First-principles data

Task: estimate the r²SCAN result for Sc5IrCu4 intermetallic (space group P4/mmm).
Answer: plasma frequency 4.64 eV, √⟨v_F²⟩ 4.87 ×10⁵ m/s, interconnect figure of merit ρλ 11.6 ×10⁻¹⁶ Ω m², smallest intraband plasma frequency 4.21 eV, maximum plasma energy ħω_p 4.84 eV and product of resistivity and electron mean free path along the most favourable axis 10.6 ×10⁻¹⁶ Ω m²

Task: estimate the r²SCAN result for Ni7SbP2 (space group I4/mmm).
Answer: plasma frequency 4.35 eV, √⟨v_F²⟩ 3.78 ×10⁵ m/s, interconnect figure of merit ρλ 10.6 ×10⁻¹⁶ Ω m², smallest intraband plasma frequency 2.84 eV, maximum plasma energy ħω_p 4.93 eV and product of resistivity and electron mean free path along the most favourable axis 8.08 ×10⁻¹⁶ Ω m²